Calculated properties

Within r2SCAN+SOC, a neutral Sr vacancy defect (14-fold site) in BiGa5Sr5 [P-6m2] (supercell of 33 atoms) is found to have an average DOS within approximately ±0.4 eV of the Fermi level of 0.259 states/eV per atom.
In3Rh2Ir [Cmmm] was studied in HSE12s, where its average DOS within approximately ±0.4 eV of the Fermi level equals 0.263 states/eV per atom.
Within DFT-PBEsol, Pt3Ge [C2/m] is found to have an average DOS within approximately ±0.4 eV of the Fermi level of 0.347 states/eV per atom.
Within HSE12, a neutral P vacancy defect (9-fold site) in Ru6CaP4 [P-6m2] (supercell of 33 atoms) is found to have an average DOS within approximately ±0.4 eV of the Fermi level of 0.396 states/eV per atom.
Within SCAN+rVV10, F substituting for O (3-fold site) in SrCu2O3 [Cmmm] (1 in 18) is found to have an average DOS within approximately ±0.4 eV of the Fermi level of 0.306 states/eV per atom.
Within DFT-PBEsol, Pd incorporated on the Co sublattice in A15 CoV3 (substitution level 1/8) (remark: doubtful: the average over energy may be far from the value at the Fermi level itself, and can even change the other way) is found to have an average DOS within approximately ±0.4 eV of the Fermi level of 1.087 states/eV per atom.
MoTa2ZrSi2 [Fmm2] was studied in AM05, where its average DOS within approximately ±0.4 eV of the Fermi level equals 0.692 states/eV per atom.
Vanadium incorporated on the Nb sublattice in Nb3S4 [P6_3/m] (substitution level 1/12) was studied in GFN1-xTB (tight binding), where its average DOS within approximately ±0.4 eV of the Fermi level equals 1.044 states/eV per atom.
Ta incorporated on the vanadium sublattice (next to 3 N) in Ga2V8C3N3 [P-3m1] (4.17% Ta doping) was studied in DFT-HSE06 (remark: doubtful: the cells may differ in a second way, such as a distortion that only some of them made, so their differences needn't come from the stated change), where its average DOS within approximately ±0.4 eV of the Fermi level equals 0.365 states/eV per atom.
Neutral antisite Au on the La sublattice (14-fold site) in AuPd2La5 [I4/mcm] (supercell of 32 atoms) was studied in vdW-DF-cx, where its average DOS within approximately ±0.4 eV of the Fermi level equals 1.144 states/eV per atom.
Sn incorporated on the Hf sublattice in TaHfN2 [P-3m1] (substitution level 1/9) was studied in SOGGA, where its average DOS within approximately ±0.4 eV of the Fermi level equals 0.351 states/eV per atom.
Within optB88-vdW, Cd incorporated on the Pd sublattice (5-fold site) in Ga4Pd3PtBa2 [C222] (substitution level 1/9) is found to have an average DOS within approximately ±0.4 eV of the Fermi level of 0.523 states/eV per atom.
Neutral antisite Cu on the P sublattice in Cu7P [Fm-3m] (supercell of 32 atoms) was studied in DFT-PBEsol, where its average DOS within approximately ±0.4 eV of the Fermi level equals 0.301 states/eV per atom.
Within DFT-r2SCAN, Ir3ZrY2 [P6_3/mmc] is found to have an average DOS within approximately ±0.4 eV of the Fermi level of 0.575 states/eV per atom.
Ba incorporated on the Ca sublattice in Y3Ca [P6_3/mmc] (substitution level 1/6) was studied in DFT-PBEsol, where its average DOS within approximately ±0.4 eV of the Fermi level equals 1.719 states/eV per atom.
Within optPBE-vdW, Se substituting for Te in TiSTe [P2/m] (1 in 8) is found to have an average DOS within approximately ±0.4 eV of the Fermi level of 0.428 states/eV per atom.